With r2SCAN meta-GGA, we obtain for Sr2AlSi (space group Amm2, No. 38) an imaginary part of the interband dielectric function at 0.5 eV of 2.1, an imaginary part of the interband dielectric function at 0.75 eV of 5.5, an imaginary part of the interband dielectric function at 1 eV of 8.8, an imaginary part of the interband dielectric function at 1.25 eV of 12, an imaginary part of the interband dielectric function at 1.5 eV of 13 and an imaginary part of the interband dielectric function at 2 eV of 14.

Calculations on MgMnP2O7 (space group P-1, No. 2) with r2SCAN+U yield an EFG Vzz (Mg) of 0.74 ×10²¹ V/m², a Mg-site field-gradient asymmetry parameter of 0.20, an abs(CQ) for Mg of 3.55 MHz, a highest nuclear quadrupole resonance frequency of magnesium of 1.06 MHz, an EFG Vzz (Mn) of 7.47 ×10²¹ V/m² and a Mn-site field-gradient asymmetry parameter of 0.09.

Calculations on C14H13N5OZn (space group P-1, No. 2) with r2SCAN+rVV10 shifted to the HSE06 gap yield an index of refraction at 10° to the a-axis for a wavelength of 589 nm of 1.63, a principal index of refraction at λ = 589 nm with vibration direction 14° from c of 2.02 and a principal refractive index at 589 nm approximately along b* of 2.07.

Calculations on Ni6OF11 (space group P1) with r2SCAN+U yield a formation enthalpy of -2.2 eV per atom.

With r2SCAN+U shifted to the HSE06 gap, we obtain for CoSO4 (cobalt sulphate) (space group P3_121, No. 152) a direct-transition absorption onset at α = 1 × 10⁴ cm⁻¹ of 5.20 eV, a computed onset energy in excess of the band gap Eg of 0.03 eV, a direct-transition absorption onset at α = 10 × 10⁴ cm⁻¹ of 6.21 eV, a direct-transition absorption coefficient α(589 nm) of 0.00 per μm and a theoretical maximum power conversion efficiency of a 0.5 μm thick solar cell from direct absorption of 0.0 %.

With r2SCAN meta-GGA, we obtain for La2Rh4PtGe3 (space group P-4m2) a bare conduction-electron plasma energy Ep of 3.19 eV, a lowest principal unscreened plasma frequency of 1.70 eV, a position of the lowest plasmon resonance of 14.25 eV, a negative of the ratio of the real to the imaginary part of the permittivity at 633 nm of 0.19, a solar absorptivity of the opaque material of 42 % and a daylight transmittance of a 10 nm film of 28 %.

Calculations on CrFePt6 (space group P4/mmm, No. 123) with r2SCAN meta-GGA yield a volume scaling exponent of the magnetic moment of 0.50 and a K of 240 GPa.

With r2SCAN+rVV10, we obtain for CsKSeS (space group P3m1, No. 156) an abs(CQ) for K of 1.26 MHz, a highest nuclear quadrupole resonance frequency of potassium of 0.632 MHz, an EFG Vzz (Se) of 64.1 ×10²¹ V/m², a Se-site field-gradient asymmetry parameter of 0.00, an EFG Vzz (S) of 27.5 ×10²¹ V/m² and a S-site field-gradient asymmetry parameter of 0.00.